First-principles data

evGW0 from r2SCAN gives ordered Hf0.5Zr0.5O2 [No. 115] an evGW0 direct band gap of 6.72 eV. DFT-r2SCAN gives the (10-11) surface of Bi3ScO6 [R-3] an E_surf of 0.48 J m-2. DFT-r2SCAN gives Nb3P [No. 82] a net magnetization of 0.00 Bohr magnetons per atom. DFT-HSE06 gives ordered Ga0.75Al0.25N [No. 8] a HSE06 Fermi surface complexity factor for electrons of 1, a HSE06 electron effective mass along the lightest direction of 0.22 m_0, a largest principal electron effective mass (HSE06) of 0.25 m_0, a minimum vertical separation between the two lowest conduction bands near the CBM (HSE06) of 1.9 eV, an assured N_v*K* for electrons (HSE06) of 1 and an assured electron DOS mass m_de calculated with the HSE06 hybrid functional of 0.23 m_0. DFT-r2SCAN gives a neutral missing Se atom (V_{Se}) in InGeSe [No. 166] a change in total cell magnetization due to one vacancy of 0.00 Bohr magnetons. HSE06 with spin-orbit coupling where it matters, averaged at 300 K, over all directions gives TlYTe4 [P4/nbm] an avg. m_h* at the HSE06 level of 0.36 m_0. r2SCAN+rVV10 gives Cu2MgSiSe3S [No. 8] a shear modulus G of 27 GPa and an elastic modulus of 72 GPa. DFT-r2SCAN gives CeCo3Cu2 [No. 191] a heat of formation of -0.07 eV atom⁻¹. DFT-r2SCAN predicts that TlGa15Mo8O48 [No. 42] has a heat of formation of -1.95 eV atom⁻¹. DFT-r2SCAN predicts that Ba2AgAl7 [No. 115] has an average volume per atom of 23.6 Å³ per atom. DFT-r2SCAN predicts that a (010)-oriented K2MgWO2(PO4)2 surface [No. 1] (on: cation) (remark: with the H2O split) has an adsorption energy E_ads of H2O on a surface metal or metalloid cation of -1.84 eV and an adsorption energy difference (H2O minus NH3) at a metal or metalloid cation site of -0.11 eV. DD-r2SCANH with spin-orbit coupling predicts that ordered Mg0.5Cd0.5S [No. 115] has a difference between the lowest direct and fundamental band gaps (E_dir − E_g) in DD-r2SCANH of 0.00 eV. DFT-r2SCAN gives Ho3Ge4Si [P-62c] (remark: 4f moments left out) a net magnetization of 0.00 Bohr magnetons per atom. DFT-r2SCAN predicts that Sr3Ga2N4 [No. 15] has a heat of formation of -0.78 eV atom⁻¹. r2SCAN+rVV10 predicts that a (10-1)-oriented In31HfTe16S32 surface [No. 1] has an E_surf of 0.50 J m-2. DFT-r2SCAN predicts that KLaTe2 [No. 166] has a net magnetization of 0.00 Bohr magnetons per atom.